transition-state theory on optB88-vdW//r2SCAN+rVV10 (no better than guessing on published processes) gives the initial uptake of bis(ethylcyclopentadienyl)ruthenium after the inhibitor bis(dimethylamino)dimethylsilane (100 Pa; a full layer wherever it stays) on clean ruthenium (0001) versus OH-terminated amorphous SiO2 (4.1 OH/nm²) (precursor pressure of 10 Pa) (remark: r2SCAN+rVV10 missed its lab check on sticking probabilities; first steps on ideal surfaces, not a film's selectivity; one patch of a glass that a learned potential made; the slab has a lower form; this approach missed its lab check on selectivity; uptake on Ru(0001) is rough; uptake on SiO2 may be too high) a log10 of the ratio of the uptake rate on Ru(0001) to that on SiO2 at 150 °C of 27.3, a log10 of the ratio of the uptake rate on Ru(0001) to that on SiO2 at 250 °C of 22.4 and a log10 of the ratio of the uptake rate on Ru(0001) to that on SiO2 at 350 °C of 19.1.